Simulation summary

With rev-vdW-DF2, we obtain for Pt(111) with adsorbed CH3C a minimum adsorbate–surface C–Pt distance of 2.00 Å, an intramolecular C–C bond length of the adsorbed species of 1.49 Å and a r(C–H) within the adsorbate of 1.10 Å.